| Compound | Symmetry | Method | Result |
|---|---|---|---|
| RbAuBr3 | C2/m | r2SCAN+rVV10 | holes' distance to the next band at their edge 0.81 eV; electrons' least distance to the next band, among the states near their edge 3.06 eV; holes' least distance to the next band, among the states near their edge 0.69 eV |
| K5 Te3 | No. 87 | r2SCAN+rVV10 | holes' distance to the next band at their edge 0.21 eV; electrons' least distance to the next band, among the states near their edge 3.37 eV; holes' least distance to the next band, among the states near their edge 0.00 eV; mean mass of the heavier carrier 4.28 mₑ; contrast between the electrons' and the holes' directions 4.7 |
| Ag1 Rb3 Sn4 | No. 59 | r2SCAN+rVV10 | holes' distance to the next band at their edge 0.00 eV; electrons' least distance to the next band, among the states near their edge 0.00 eV; holes' least distance to the next band, among the states near their edge 0.00 eV; mean mass of the heavier carrier 0.46 mₑ; contrast between the electrons' and the holes' directions 4.4 |
| CdGa2I2Br6 | P-3 | r²SCAN | holes' distance to the next band at their edge 0.95 eV; electrons' least distance to the next band, among the states near their edge 1.11 eV; holes' least distance to the next band, among the states near their edge 0.54 eV; mean electron mass within the layers in r2SCAN 0.39 mₑ |
| As1 F2 Mn2 Sb1 Sr2 | No. 99 | r²SCAN | holes' distance to the next band at their edge 0.00 eV; electrons' least distance to the next band, among the states near their edge 0.00 eV; holes' least distance to the next band, among the states near their edge 0.00 eV |
| MgIn2S4 | P-3m1 | r2SCAN+rVV10 | holes' distance to the next band at their edge 0.00 eV; electrons' least distance to the next band, among the states near their edge 0.84 eV; holes' least distance to the next band, among the states near their edge 0.00 eV; mean mass of the heavier carrier 3.18 mₑ |
| Au1 C1 Cs3 N2 | No. 47 | r2SCAN+rVV10 | holes' distance to the next band at their edge 0.12 eV; electrons' least distance to the next band, among the states near their edge 1.88 eV; least vertical distance from the holes' band to the next, near its edge 0.01 eV |
| Fe1 Se1 | No. 129 | r²SCAN | holes' distance to the next band at their edge 1.01 eV |